Calculated properties

We ran GGA-PBE on Al3NPAs (P3m1) (+1.5% uniaxial strain along [0001]) and found that its E(ε) − E(0) is 2.148 meV/atom and its longitudinal stress in uniaxial tension (+) or compression (−) is 2.693 GPa.
We ran PET-OMat-S (machine-learned potential) on orthorhombic Zr<sub>2</sub>CoNiIn intermetallic (Cmmm) (under biaxial strain of -1.5% in the (001) plane) and found that its E(ε) − E(0) is 4.180 meV/atom and its avg. in-plane stress (+ = tension) is -2.683 GPa.
When monoclinic indium gallium aluminum phosphide InGaAlP<sub>3</sub> (Cm) (under biaxial strain of +0.75% in the (100) plane) is calculated with GFN1-xTB (tight binding), the E(ε) − E(0) is 1.069 meV/atom and the avg. in-plane stress (+ = tension) is 0.997 GPa.
We ran PBE+D3(BJ) on SnSSe (P2/m) (+3% uniaxial strain along [001]) and found that its E(ε) − E(0) is 6.317 meV/atom and its longitudinal stress in uniaxial tension (+) or compression (−) is 2.792 GPa.
When Co8Ge5Si3 (R3) (+2.25% shear strain between [0001] and [1-100]) is calculated with SevenNet-0 (machine-learned potential), the E(ε) − E(0) is 1.032 meV/atom and the shear component of the stress tensor is 1.237 GPa.
We ran PET-OMat-S (machine-learned potential) on monoclinic SiGe<sub>5</sub>N<sub>8</sub> (Pm) (under biaxial strain of +3% in the (001) plane) and found that its E(ε) − E(0) is 22.55 meV/atom and its avg. in-plane stress (+ = tension) is 9.483 GPa.
When monoclinic PbSnSi<sub>4</sub>Ge<sub>6</sub> (Pm) (-4.5% equibiaxial strain in (010), other strain components zero) is calculated with PET-OMat-S (machine-learned potential), the E(ε) − E(0) is 50.00 meV/atom and the avg. in-plane stress (+ = tension) is -7.809 GPa.
When triclinic Zr<sub>2</sub>Br<sub>5</sub>Cl<sub>3</sub> (P1) (+2.4% equibiaxial strain in (010), other strain components zero) is calculated with PBE+D3(BJ), the E(ε) − E(0) is 2.852 meV/atom and the avg. in-plane stress (+ = tension) is 0.663 GPa.